{"compound": "(10-12)-oriented CdHf4N3 surface", "space_group": "P6_3/mmc, No. 194", "method": "r²SCAN", "E_surf [J/m2]": 1.90}
{"compound": "(131)-oriented Hf2TiO6 surface", "space_group": "P2_1/c, No. 14", "method": "r²SCAN", "E_surf [J/m2]": 1.31}
{"compound": "ferroelectric LiTaO3", "space_group": "R3c", "method": "derived from HSE06, and from the study of self-trapping (r2SCAN, with the carrier's self-interaction removed), with any spin-orbit correction", "calculated E_g (incl. any SOC shift) − small electron polaron level depth [eV]": 4.40}
{"compound": "Rh8Zn5B4", "space_group": "Cmmm, No. 65", "method": "r²SCAN", "bulk modulus [GPa]": 217}
{"compound": "In2Ti2O7", "space_group": "Fd-3m, No. 227", "method": "HSE", "V/N [Å3/atom]": 11.1}
{"compound": "(100)-oriented Mg2ZnTe3 surface", "space_group": "Cmc2_1, No. 36", "method": "r2SCAN+rVV10", "semilocal IP [eV]": 5.92, "electron affinity χ from a semilocal functional [eV]": 3.19}
{"compound": "V2Cu3Sb4", "space_group": "P6_3/mmc, No. 194", "method": "r²SCAN", "rigidity modulus [GPa]": 54, "Young's modulus E [GPa]": 136}
{"compound": "LiCa4B3N6", "space_group": "Im-3m", "method": "an optimally tuned hybrid (PBE-based)", "calculated smallest vertical gap minus fundamental gap at the optimally tuned hybrid level [eV]": 0.86, "tuned short-range Fock exchange fraction α [%]": 27.0, "spread of the Wannier function used for tuning [Å²]": 1.56}
{"compound": "Hf2CN", "space_group": "R-3m, No. 166", "method": "r²SCAN", "surface energy γ of the lowest-energy face in its most stable termination [J/m2]": 1.77, "work function Φ for the most stable facet and termination [eV]": 2.68}
{"compound": "Ti18BC15", "space_group": "C2/m", "method": "r²SCAN", "total magnetic moment per atom [μB per atom]": 0.00}
{"compound": "Ca3Cu8Sn4", "space_group": "P6_3mc, No. 186", "method": "r²SCAN", "E_f [eV per atom]": -0.31}
{"compound": "NaPrMo2O8", "space_group": "I-4, No. 82", "method": "r²SCAN", "E_f [eV per atom]": -2.60}
{"compound": "Cs2(OH)Cl", "space_group": "P21/m", "method": "r2SCAN+rVV10", "V/N [Å3/atom]": 27.3}
{"compound": "orthorhombic MoGe2", "system": "Pb in dilute solid solution", "method": "r²SCAN", "enthalpy of solution of Pb substituting for Ge [eV]": 1.59, "Ge-site substitutional solution enthalpy of Pb at solute saturation [eV]": 1.59, "Pb_Ge defect relaxation volume ΔV_rel [Å3]": 9.8}
{"compound": "Ca2PtN2", "space_group": "C2/m, No. 12", "method": "HSE", "calculated band gap [eV]": 1.68}
{"compound": "(100)-oriented Zr5N2 surface", "space_group": "C2/c, No. 15", "method": "r²SCAN", "remark": "on the first side of (100), with the saddle 1.14 eV below the gas", "H2O dissociation barrier starting from the gas-phase molecule at the r2SCAN level [eV]": 0.00}
{"compound": "(410)-oriented BaCd(SeO3)2 surface", "space_group": "Pnma, No. 62", "method": "G0W0@r2SCAN, with the vacuum from r2SCAN", "remark": "about 0.6 eV less on a face of like energy", "depth of the G0W0 quasiparticle conduction band edge below the vacuum level [eV]": 2.36, "G₀W₀ ionization energy (IE) of the lowest-energy facet [eV]": 8.08}
{"compound": "Sr3Sn2O7", "space_group": "Cmcm, No. 63", "method": "r2SCAN+rVV10", "total magnetic moment per atom [μB per atom]": 0.00}
{"compound": "Sm(IO3)3", "space_group": "P21/c", "method": "HSE", "remark": "4f levels left out", "calculated band gap [eV]": 4.99}
{"compound": "(100)-oriented CdIn16Ge7Te32 surface", "space_group": "I-4, No. 82", "method": "r²SCAN", "remark": "perhaps lowered by a distortion", "E_surf [J/m2]": 0.25}
{"compound": "Tl2Re3Se6", "space_group": "C2/c, No. 15", "system": "As_Se center", "method": "the study of a defect (r2SCAN+rVV10, along one configuration coordinate)", "Huang-Rhys factor of the defect": 14.3, "acceptor-related photoluminescence bandwidth (room temperature) [eV]": 0.23}
{"compound": "Zn2Ge2SbP3", "space_group": "C2, No. 5", "system": "Va_Zn⁰ center", "method": "r2SCAN+rVV10", "total magnetic moment change ΔM upon vacancy formation [Bohr magnetons]": 0.69}
{"compound": "(10-1)-oriented Hg7AuIn32Se24 surface", "space_group": "P1, No. 1", "method": "r2SCAN+rVV10", "remark": "perhaps lowered by a distortion", "E_surf [J/m2]": 0.46}
{"compound": "La4WSi5O18", "space_group": "P1", "method": "r²SCAN", "total magnetic moment per atom [μB per atom]": 0.07}
{"compound": "NaBa4B3N6", "space_group": "Im-3m, No. 229", "method": "G0W0@r2SCAN (with r2SCAN's spin-orbit coupling added)", "calculated smallest direct gap from G0W0 with spin-orbit coupling [eV]": 4.39, "calculated E_g,dir − E_g (G0W0+SOC) [eV]": 0.65}
{"compound": "Ti2ZnO", "space_group": "Cmcm, No. 63", "method": "r²SCAN", "E_f [eV per atom]": -1.47}
{"compound": "PbGeO4", "space_group": "I4_1/a, No. 88", "method": "r2SCAN+rVV10", "bulk modulus [GPa]": 165}
{"compound": "Th2C2S", "space_group": "C2/c", "method": "r²SCAN", "rigidity modulus [GPa]": 59, "Young's modulus E [GPa]": 150}
{"compound": "Ca10AlTi8TaSi10O50", "space_group": "P-1", "method": "r2SCAN+U", "mass per unit volume [g/cm^3]": 3.74, "decomposition energy ΔE_d (compound minus competing phases) [meV/atom]": 1}
{"compound": "BeRe2O8", "space_group": "P-3m1", "method": "r²SCAN", "total magnetic moment per atom [μB per atom]": 0.00}
{"compound": "Sc2S", "space_group": "P4/nmm", "system": "(001) surface", "method": "r2SCAN+rVV10", "work function φ [eV]": 3.62}
{"compound": "ZrIrSn", "space_group": "P-62m, No. 189", "method": "r²SCAN", "mass per unit volume [g/cm^3]": 11.55, "decomposition energy ΔE_d (compound minus competing phases) [meV/atom]": 18, "E_coh per atom [eV per atom]": 6.17, "DOS at E_F [per eV per atom]": 0.15}